Calculated properties

Task: estimate the r²SCAN+rVV10 result for CdMoTeO6 [P-421m].
Answer: change of the mean refractive index with pressure 14.42 10⁻³ per GPa, largest stress-optic coefficient 24.8 per TPa, largest acousto-optic figure of merit for longitudinal sound 26.8 10⁻¹⁵ s³/kg and largest Brillouin figure n⁷p²/ρv 395.2 10⁻⁹ m² s/kg